Calculated properties

LAK ΔSCF on r2SCAN geometries predicts that a Pt atom (bonded to 1 O at 2.02 Å and 9 Pt at 2.62 to 3.04 Å; bonded to the added O; 2.3 Å into the electrode from the electrode's outer plane) at interstitial O (2.9 Å into the electrode from the electrode's outer plane) in a stack of amorphous HfO₂ layer contacted on both sides by Pt(111) (remark: atoms' shifts narrowly missed their lab check; one small model of the interface; the stack has a lower, rebuilt form; includes a wider rearrangement of the stack) has a Pt 4f binding energy shift with respect to the same atom without the defect of 0.57 eV.